## H4Hg2N2BrCl (space group Pmm2)
DFT-LDA results
computed bandgap: 2.23 eV

## cubic CsRbCdNiF6 (space group F-43m, cubic), no spin
hybrid DFT (HSE06) results
remark: doubtful: it includes the strain energy of another functional's geometry
E − E(FM start): 3238 meV per Ni atom

## hexagonal Ti4CdC3 (space group P63/mmc, hexagonal)
PET-OMAD-S (machine-learned potential) results
remark: without LO-TO splitting
highest Γ-point phonon frequency: 669 cm^-1

## Ru2In3Pb (space group Pmna)
MACE-MPA-0 (machine-learned potential) results
mean atomic volume: 22.3 Å3/atom

## hexagonal V2AlC (space group P63/mmc, hexagonal), on the lattice of Ta2AlC
DFT-LDA results
computed bandgap: 0.00 eV
experiment: unstrained V2AlC (MAX phase, P63/mmc): band gap 0 eV (a metal, no gap)

## orthorhombic La2OsIrSi4 (space group Amm2, orthorhombic)
SevenNet-0 (machine-learned potential) results
incompressibility: 114 GPa

## Y2STeH2 (space group P-3m1), on the lattice of La2STeH2
WC results
computed bandgap: 1.55 eV

## Hg8SeTe7 (space group Pmm2), -2.4% biaxial strain in the (001) plane
DFT (r2SCAN) results
mean atomic volume: 34.3 Å3/atom